First-principles data

The reaction Zr(dmae)3* + F* → Zr vacancy + ZrF(dmae)3(g) (dmae = 2-dimethylaminoethoxide) at a top Zr atom (originally bonded to 6 F; already out on the surface, 6.4 Å from its lattice site) on fluorinated monoclinic ZrO2(-111), with 18.0 F per nm² (in a rebuilt form of the surface, 1.33 nm² cell) was studied in r²SCAN+rVV10 (remark: not checked against measurements; crowded by its periodic images; includes a rearrangement of the surface; the surface has many rebuilt forms, and lower ones may exist; the surface is metastable, as it has a lower form), where its desorption energy of the etch product equals 4.23 eV.
Within rev-vdW-DF2//r²SCAN+rVV10, the reaction Zr(N2H4)2* + 4 F* → Zr vacancy + ZrF4(N2H4)2(g) at a top Zr atom (originally bonded to 6 F) on β-ZrF4(100) surface (1.54 nm^2 surface supercell) (remark: not checked against measurements; a state may be metastable) is found to have a desorption energy of the etch product of 3.32 eV.
Within rev-vdW-DF2//r²SCAN+rVV10, the reaction Ca(py)* + 2 F* → Ca vacancy + CaF2(py)(g) (py = pyridine) at a top Ca atom (originally bonded to 7 F) on CaF2(111) facet (1.52 nm^2 surface supercell) (remark: not checked against measurements) is found to have a desorption energy of the etch product of 5.48 eV.
The reaction Sc(NH2)* + 2 F* → Sc vacancy + ScF2(NH2)(g) at a top Sc atom (originally bonded to 5 F) on ScF3(100), fivefold site (1.62 nm^2 surface supercell) was studied in ωB97M-V//r²SCAN+rVV10 (remark: not checked against measurements; includes a rearrangement of the surface; the vacancy's form may be peculiar to r2SCAN+rVV10), where its desorption energy of the etch product equals 5.79 eV.